At the DFT-PBEsol level, a freestanding sheet of GaTe (strained -2% along both in-plane axes) shows a calculated direct band gap of 2.165 eV.